Simulation summary

* amorphous In-Ga-Zn oxide (In:Ga:Zn = 1:3:2), O atom (neighbours Ga at 1.82 Å (which has 4 O), Ga at 1.83 Å (4 O), Zn at 1.97 Å (4 O)), defect-free, quenched sample 5, 1 eV broadening, energy scale calibrated to ZnO's measured peak: r2SCAN with a full core hole (remark: not checked against measurements; a learned potential made the glass) maximum cross-section σ_max of the 1st of 2 O K-edge absorption peaks 1.33 Mb, O K-edge absorption cross section at the 2nd of 2 peaks 0.46 Mb
* Ir(100) with one top-layer Ir atom replaced by Sc: rev-vdW-DF2 (remark: the real surface reconstructs, unlike this one) height of the scandium atom over the uppermost atoms of the pristine surface 0.42 angstrom, off-site relaxation distance of scandium 0.42 angstrom, r(Sc–nearest Ir) 2.82 angstrom, atoms-in-molecules (AIM) charge of scandium 1.50 e, maximum relaxation distance of any host atom 0.06 angstrom
* bare W(110), band of the antisymmetric Ru-C stretch of CH2 bonded to C and Ru (mixed with the skeletal bend at C bonded to three C and Ru; torsion of CH3 bonded to C; 2 modes per cell) at the reacting site after the step Ru(dmbd)(CO)3 → Ru(dmbd)(CO)2* + CO* (dmbd = 2,3-dimethylbutadiene), 1.1 nm² cell: r2SCAN+rVV10 (remark: not checked against measurements; the product may have lower forms) infrared intensity per cell for polarization perpendicular to the surface 0.3 km/mol
* reaction Co(tmeda)Cl2* + BH2* → Co(tmeda)Cl* + BH2Cl* on Co(0001), tmeda: tetramethylethylenediamine: optB88-vdW//rev-vdW-DF2 (remark: the same calculation in rev-vdW-DF2 missed its lab check; a bond is so stretched that an adsorbate may be little more than its pieces; the barrier may be far too high, as the path may not begin at the reactant's lowest pose; the path's real top is probably higher; only an estimate, as no saddle converged; further bonds break past the saddle) energy barrier measured from the isolated adsorbed reactants 1.68 eV
* ferroelectric orthorhombic HfO2, (Ti_Hf–H_i) defect complex, charge -2, spin 1/2, about C1 symmetry, nucleus: Hf with 7 O at 2.05 to 2.29 Å, 3.39 Å from the atom with the most spin: HSE06 (remark: hardly checked against measurements for such a metal; the electron may be partly the host's own; the isotropic part lacks core polarization) ¹⁷⁷Hf isotropic hyperfine parameter a_iso 5.75 MHz, ¹⁷⁷Hf anisotropic hyperfine parameter b (A∥ = a + 2b) 0.22 MHz
* amorphous SiO2 terminated with 2.1 OSiMe3 and 2.1 OH per nm², C atom (in CO; bonded to O, and to C and Si of the surface) of reacted CO (turned into C2H3O (with CH3 from the slab, on Si)), adsorbate coverage of 0.69 per nm²: r2SCAN on r2SCAN+rVV10 geometries (remark: one small patch, and a learned potential made the glass; the surface is metastable, as it has a lower form; other products may be lower; less sure, as electrons probably drifted into a level that the hole pulls down) Bader atomic charge q(C) in the core-hole final state, hole charge counted -0.25 e, adsorbate's uptake of Bader electrons in response to core ionisation (overstates the charge transfer) 0.87
* gas-phase oxidative addition of N2H4 to Rh(CH2CHCH2)(CO)2 to form Rh(CH2CHCH2)(NH2)2(CO)2: r2SCAN-D4//ωB97X-D3(BJ) (remark: the same calculation in ωB97M-V missed its lab check on transition metals' reaction enthalpies; a species has a lower, rearranged form) enthalpy change of the reaction at 298 K 11.6 kJ/mol
* fluorinated ZnO(10-10) (wurtzite) with F at 11.9 per nm², Cl atom (bonded to 2 Zn of the surface) of reacted HCl (split into Cl (on Zn) and H (on O)), adsorbate coverage of 0.75 per nm²: r2SCAN ΔSCF on r2SCAN+rVV10 geometries (remark: its lab check passed, but had no case like this; the surface is metastable, as it has a lower form; other products may be lower) Cl 2p3/2 core ionization energy (relative to the vacuum level of the surface with no adsorbate, calibrated using one experimental peak) 205.72 eV